Simulation summary

| crystal | space group | experiment | method | remark | formation energy [eV/atom] |
|---|---|---|---|---|---|
| Zr2PbO2 | I4/mmm, #139 | - | optB86b-vdW | doubtful: it includes the strain energy of another functional's geometry | -2.23 |
| BaAgSn | P4/nmm, #129 | - | hybrid DFT (HSE06) | doubtful: it includes the strain energy of another functional's geometry | -0.49 |
| ReSeTe | P-1, #2 | - | rev-vdW-DF2 | doubtful: it includes the strain energy of another functional's geometry | -0.12 |
| CrMnAl2 | P4mm | - | hybrid DFT (HSE06) | doubtful: it includes the strain energy of another functional's geometry | 0.52 |
| Hf2ZrTi3Sn3 | Amm2, #38 | - | MS-B86bl | - | -0.45 |
| Cs2Ti2TeSe3 | P1, #1 | - | DFT-PBEsol | - | -1.12 |
| ZrInSb2 | Amm2, #38 | - | DFT (r2SCAN) | - | -0.43 |
| Ba3BiAsS8 | P3m1, #156 | - | hybrid DFT (HSE06) | - | -1.07 |
| In4GaAs4Sb | Cm, #8 | - | DFT (r2SCAN) | - | -0.35 |
| Pd2NiSn4 | R-3m, #166 | - | PET-OMat-S (machine-learned potential) | - | -0.35 |
| MgCd3Ti4N8 | P1 | - | DFT-PBEsol | - | -0.92 |
| IrRhSn | Pnma | - | DFT-PBEsol | - | -0.17 |
| Ti4FeCoIn2 | P-1, #2 | - | PET-OMat-S (machine-learned potential) | - | -0.26 |
| Au3Cu | I4/mmm, #139 | Au3Cu (phase not stated): formation enthalpy -16.1 kJ/mol (298 K) | hybrid DFT (HSE06) | doubtful: it includes the strain energy of another functional's geometry | -0.05 |
| HfTa2MoC3 | R3m, #160 | - | SevenNet-l3i5 (machine-learned potential) | - | -0.52 |
| Ca2PtAs2 | C2/m, #12 | - | hybrid DFT (HSE06) | doubtful: it includes the strain energy of another functional's geometry | -1.11 |
| Bi4O7 | P-1 | - | MACE-MPA-0+D3(BJ) (machine-learned potential) | - | -1.38 |
| GeSb2Se2Te2 | R-3m, #166 | - | DFT-PBEsol | - | -0.07 |
| CsKSiF6 | F-43m, #216 | - | DFT (r2SCAN) | - | -3.36 |
| Cd2HgC3N6 | C2/m, #12 | - | PET-OMat-S (machine-learned potential) | - | 0.14 |
| dinickel silicide | Fm-3m, #225 | Ni2Si (Pnma): formation enthalpy -33.6 kcal/mol (298 K) | DFT (LDA) | doubtful: it includes the strain energy of another functional's geometry | -0.38 |
| Y3Cu3PdGa4 | Imm2 | - | DFT (r2SCAN) | - | -0.58 |
| NiRu8 | I4/mmm, #139 | - | PET-OMat-S (machine-learned potential) | - | 0.12 |
| Sr4Al3Ga3 | Amm2, #38 | - | r2SCAN+SOC | - | -0.41 |